First-principles data

AgCuTl2Cl6 (I4/mmm), (100) surface, 6.9 Å film / SevenNet-0 (machine-learned potential) / E_surf 0.10 J/m²